DFT results

Task: estimate the SevenNet-l3i5 (machine-learned potential) result for triclinic Zr₄C₂NO (space group P1̄).
Answer: bulk modulus K 231 GPa

Q: What does PET-MAD-S 1.6 (machine-learned potential) give for monoclinic K₂Te₅ (space group C2/m)?
A: The bulk modulus K is 17 GPa.

Q: What does SevenNet-0 (machine-learned potential) give for orthorhombic Ba₄NiSbO₈ (space group Cmmm)?
A: The bulk modulus K is 70 GPa.

Q: What does PET-MAD-S 1.6 (machine-learned potential) give for orthorhombic Ta₂TiBi (space group Cmcm)?
A: The bulk modulus K is 117 GPa.

Task: estimate the PET-OMat-S (machine-learned potential) result for tetragonal Sn₆Si₃C (space group I4̄m2).
Answer: bulk modulus K 54 GPa

Task: estimate the r2SCAN meta-GGA result for LaTlS2 (space group R-3m).
Answer: bulk modulus K 44 GPa

Q: What does EAM (force field) give for orthorhombic PdAu₅Ag₄ (space group Cmmm)?
A: The bulk modulus K is 142 GPa.

Q: What does PET-OMat-S (machine-learned potential) give for Hf3Co4Ga (space group P4/mmm)?
A: The bulk modulus K is 146 GPa.

Q: What does DFT-LDA give for trigonal P₂Se₃ (diphosphorus triselenide) (space group P3̄m1)?
A: The bulk modulus K is 48 GPa.

Task: estimate the rVV10 result for 1T-Sc2CCl2 (space group P-3m1).
Answer: bulk modulus K 50 GPa

Q: What does SevenNet-0 (machine-learned potential) give for tetragonal Ca₃SiO₅ (tricalcium silicate) (space group I4/mcm)?
A: The bulk modulus K is 95 GPa.

Task: estimate the DFT (PBEsol) result for tetragonal CsNa₂SbSe₄ (space group I4̄2m).
Answer: bulk modulus K 18 GPa

Q: What does SevenNet-l3i5 (machine-learned potential) give for orthorhombic Ta₅VIrSb (space group Pmm2)?
A: The bulk modulus K is 192 GPa.

Q: What does r2SCAN meta-GGA give for tetragonal Sc₃PtCu₂ (space group P4/mmm)?
A: The bulk modulus K is 110 GPa.

Task: estimate the MACE-MPA-0 (machine-learned potential) result for Gd2Fe2O3Se2 (space group I4/mmm).
Answer: bulk modulus K 84 GPa

Q: What does GFN1-xTB (tight binding) give for tetragonal TaPd₈ (space group I4/mmm)?
A: The bulk modulus K is 165 GPa.